DFT results

the gas-phase dissociative electron attachment e⁻ + InCl2(hmds) → InCl2 + hmds⁻, hmds: bis(trimethylsilyl)amido
functional: B2GP-PLYP-D3(BJ)//ωB97X-D3(BJ)
remark: not checked against measurements
minimum energy thermochemically required for the reaction at 0 K: 0.86 eV